Calculated properties

Calculations on thermal-mode ALD of Mo$_5$Si$_3$, step 1 MoBr$_4$, step 2 Si$_2$H$_6$, on the Si-terminated Mo$_5$Si$_3$(110) growth surface (doses: 10 Pa for 2 s then 100 Pa for 10 s, with 5 s purges) with a mean-field microkinetic model on optB88-vdW//rev-vdW-DF2 (worse than guessing on published processes) (remark: this model missed its lab check; growth from the precursor alone may be false; some by-products' volatility is assumed; self-limited growth, off the film's composition; the outcome rests on a by-product's vapour pressure, which is very unsure) yield a net Mo growth per cycle (400 °C) of 3.0 atoms/nm² and a net Si growth per cycle (400 °C) of 6.0 atoms/nm².